crystal; space group; method; result
NaCuO2; C2/m; r2SCAN+rVV10; "ρ_calc 4.45 g/cm³; energy relative to competing phases -88 meV atom⁻¹; E_coh 3.92 eV/atom"
Y4MgNi2In; Amm2; r²SCAN; "ρ_calc 5.29 g/cm³; energy relative to competing phases 37 meV atom⁻¹; E_coh 4.10 eV/atom; DOS at E_F 0.59 per eV per atom"